Simulation summary

Crystal  Symmetry  System  Method  Remark  γ_surf [J/m²]
(0 0 1)-oriented triclinic Ir3Co4 surface  P-1  thickness t = 11.6 Å  MACE-MPA-0 (machine-learned potential)  -  2.4
SrAu5Zn  I-4m2  (100) surface, 10.7 Å film  r2SCAN-L  doubtful: it includes the strain energy of another functional's geometry  0.8